{"formula": "YPS4", "sg": "I-4", "case": "in the unit cell of InPS4", "xc": "r2SCAN meta-GGA", "lowest optical phonon frequency at Γ (imaginary shown as negative) [cm⁻¹]": 47.72}